Computed values

Ti5Si3 (P6_3/mcm), Mo_i diffusion
functional: PBEsol on r2SCAN geometries
remark: not checked against measurements; a lower, disordered structure isn't counted; a lower path may be missing
energy barrier for migration parallel to [001]: 0.49 eV
solution energy at the highest saddle point, relative to bulk Mo: 3.05 eV
interstitial migration energy Em along a path that never takes a substitutional site: 0.34 eV

TiSi2 (Fddd), Sn diffusion by exchange with a vacancy, occupying the Si lattice site, associated with a missing Si atom, lattice constants in the order c > b > a
functional: optB86b-vdW on r2SCAN geometries
remark: not checked against measurements; activation energies built on it missed their lab check
barrier to migration parallel to the (001) plane: 0.81 eV
upper-bound activation energy for migration in three dimensions: 0.88 eV
E_saddle,max (solute hops) − E_min (solute–vacancy pair): 0.69 eV

Ru2Al3 (I4/mmm), Ru on Al's site paired with one Al vacancy
functional: RPBE
remark: the same calculation in r2SCAN missed its lab check on diffusion in compounds; its lowest form is Ru vacancy plus 2 × Ru on Al's site; uses lower magnetic states in which it wasn't relaxed
basal-plane migration energy: 1.07 eV
basal-plane diffusion activation energy Q, E_f + Em, stoichiometric composition at 300 °C: 4.21 eV
basal-plane migration barrier relative to the lowest metastable state on the path: 0.80 eV
Esp − E_unrec (⊥ c), saddle point minus unreconstructed defect: 0.74 eV

c-BN, Li_i diffusion, path: the lowest for long-range travel, charge +1
functional: r2SCAN meta-GGA
remark: not checked against measurements
diffusion energy barrier: 1.78 eV
ΔVm (> 0 if the migration barrier rises under compression): 1.1 Å³
slope of migration energy vs. tensile biaxial strain in the (001) plane: -41 meV/%
minimum strain derivative of the migration barrier over orientations, uniaxial stress along [110] (tensile strain positive): -76 meV/%
(∂Em/∂ε)_max over orientations, uniaxial stress along [110], tension positive: 35 meV/%

diffusion of the Al self-interstitial along the coincidence interface of Al3Sc(111) with Ti(0001), matched at 1:4 surface cells, rotated by 0°, Ti strained by -1.6% and -1.6%
functional: DFT (PBEsol)
remark: the same calculation in r2SCAN missed its lab check; an idealized interface; metastable, as the host can rebuild around the defect
migration activation energy Ea,m parallel to [10-1]: 0.08 eV
migration activation energy Ea,m parallel to [-12-1]: 0.08 eV
minimum migration barrier over directions, relative to the bulk value: 0.04 eV
migration barrier in the easiest direction minus the bulk's, plus the segregation energy: -0.76 eV

Mo (Im-3m), H migration by the interstitial mechanism, path: the lowest for long-range travel
functional: DFT (PBEsol)
diffusion energy barrier: 0.16 eV

NiSi (Pnma), Mg_i diffusion, cell setting with b < a < c
functional: optB86b-vdW on r2SCAN geometries
remark: not checked against measurements
energy barrier for migration parallel to [010]: 1.63 eV
migration barrier in all three dimensions: 1.95 eV
solution energy at the highest saddle point, relative to bulk Mg: 4.43 eV
energy cost of the true interstitial over the most stable form, where it replaces a host atom on its site: 0.47 eV
interstitial migration energy Em along a path that never takes a substitutional site: 1.53 eV

atomic Al adsorbed on the Al-terminated (001) surface of Al3Nb (Strukturbericht D0_22), bulk-truncated surface, most stable termination
functional: DFT (PBEsol)
remark: the same calculation in r2SCAN missed its lab check on pure metals' adatoms; this ideal face wouldn't be stable in equilibrium
migration energy Em: 0.79 eV
migration barrier counted from the lowest metastable state on its path: 0.69 eV

A-La2O3, Si_i diffusion, path: the lowest for long-range travel within one plane, charge 0
functional: r2SCAN meta-GGA
remark: not checked against measurements
diffusion energy barrier: 1.05 eV

Al adatom on Al/Ni-terminated D513 Ni2Al3(11-20), ideal bulk termination
functional: RPBE
remark: the same calculation in r2SCAN missed its lab check on pure metals' adatoms; its lowest form is Al on Ni's site plus Ni adatom; this ideal face wouldn't be stable in equilibrium
barrier height for migration along the [001] direction: 0.43 eV
migration barrier along [001] relative to the lowest metastable state on the path: 0.43 eV
migration energy Em for motion across [001]: 0.97 eV
hopping barrier across [001] measured from the deepest metastable state on the hop path: 0.97 eV

W (Im-3m), Co diffusion by exchange with a vacancy, substitutional on the W site, paired with V_W
functional: RPBE on r2SCAN geometries
remark: not checked against measurements
migration barrier in all three dimensions: 1.59 eV
E_saddle,max (solute hops) − E_min (solute–vacancy pair): 0.64 eV
vacancy–solute binding energy, positive for attraction: 0.18 eV

calcium adatom on the calcium-terminated (311) face of C15-phase Al2Ca, bulk-truncated surface, most stable termination
functional: r2SCAN meta-GGA
remark: this method missed its lab check on pure metals' adatoms; uses lower magnetic states in which it wasn't relaxed; this ideal face wouldn't be stable in equilibrium
barrier height for migration along the [0-11] direction: 0.95 eV
Ea of diffusion ∥ [0-11], formation energy included, stoichiometric crystal at 300 °C: 1.26 eV
migration barrier along [0-11] relative to the lowest metastable state on the path: 0.71 eV

α-Al2O3 (R-3c), N migration by the vacancy mechanism, path: the lowest for long-range travel, on O's site, paired with a vacancy of O, charge -1
functional: r2SCAN meta-GGA
remark: a doubtful electronic state; not checked against measurements
diffusion energy barrier: 5.07 eV

alpha-Ge, As_i diffusion, path: the lowest for long-range travel, charge 0
functional: r2SCAN meta-GGA
diffusion energy barrier: 0.08 eV

TiB2 (P6/mmm), Al_i diffusion
functional: HSE06 on r2SCAN geometries
remark: not checked against measurements; a hybrid on so coarse a k-mesh is unreliable in a metal
barrier to migration parallel to the (001) plane: 2.66 eV

diffusion of the interstitial H along the Σ5 (210)[001] symmetric tilt grain boundary in diamond-cubic Si, charge +1
functional: r2SCAN meta-GGA
remark: not checked against measurements; no finite-size charge correction
migration activation energy Ea,m parallel to [001]: 0.66 eV
migration activation energy Ea,m parallel to [1-20]: 0.76 eV
minimum migration barrier over directions, relative to the bulk value: 0.18 eV